Simulation summary

| crystal | method | remark | result |
|---|---|---|---|
| Sn(100)/MoC(10-10) interface | r²SCAN+rVV10 | - | ideal work of separation 2.06 J/m2; shortest interatomic distance across the interface 2.23 Å; contact potential difference V_CPD -1.27 eV |
| Cu2GeSe3(010)/YScO3(100) interface | r²SCAN+rVV10 | - | ideal work of separation 1.14 J/m2; shortest interatomic distance across the interface 1.84 Å; interface dipole Δ 1.58 eV |
| MgMoN2(10-10)/ZnSiAs2(100) interface | r²SCAN+rVV10 with HSE06 band edges | - | valence band offset (film relative to the substrate) 1.23 eV; conduction band offset (film relative to the substrate) 0.814 eV |
| Ir3Cr on amorphous HfO2 | r²SCAN with HSE06 band edges | a learned potential made the glass; doubtful | Schottky barrier height for holes 3.28 eV |